Computed values

Formula, Space group, Theory, Remark, m_h* (harmonic average over directions) [m0]
CaBi2TiO6, R3, rev-vdW-DF2+U, doubtful, 2.152
K2ThCl4IBr, Cm, PBEsol, doubtful: two programs disagree under PBEsol, 7.861
RbBiSeTe, R3m, mBEEF, doubtful, 1.505
MgCd2HgSe4, Pmm2, GLLB-SC, doubtful, 0.291